Computed values

α-cristobalite SiO2(101) with 4.9 single silanols per nm², C atom (in C7H15N2, which has no bond to the surface; bonded to 3 H and C; one of 2 alike) of reacted N,N'-dimethyl-2,4-pentanediimine (enamine) (turned into C7H15N2 (with H from the slab, with no bond to the surface)), coverage 0.61 per nm²
functional: PBEsol ΔSCF on r2SCAN+rVV10 geometries
remark: not checked against measurements; other products may be lower
core-level C 1s binding-energy shift (relative to C bonded to 3 H and C in gaseous Hnacnac, 1.50 Å from its heavy neighbour): 0.41 eV